Computed values

| compound | system | method | remark | result |
|---|---|---|---|---|
| missing O atom with N added, near the boundary of amorphous SiO2 on amorphous InGaZnO4 (model 2) | 0.5 Å into the amorphous SiO2 from interface 2 | HISS | one site in one model; the passivant doesn't stay bonded at the defect; includes a wider rearrangement of the stack; an unsure charge correction; the same calculation in HSE06 missed its lab check | defect level (+5/+4) above E_V of a-InGaZnO4 0.73 eV |
| substitutional N on an O site with added H near the amorphous Al2O3/amorphous InGaZnO4 interface | 2.5 Å into the amorphous InGaZnO4 from interface 1 | r2SCAN meta-GGA | one site in one model; one charge is only metastable; the glass itself may hold the carrier; the passivant doesn't stay bonded at the defect; includes a wider rearrangement of the stack; an unsure charge correction; its depth differs with its charge; the same calculation in HSE06 missed its lab check | defect level (+4/+3) above E_V of a-InGaZnO4 1.67 eV |
| Fe on Ga's site near the interface of amorphous HfO2 on amorphous InGaZnO4 | 2.9 Å into the amorphous InGaZnO4 from interface 1 | HISS | one site in one model | defect level (+1/0) above E_V of a-InGaZnO4 1.45 eV |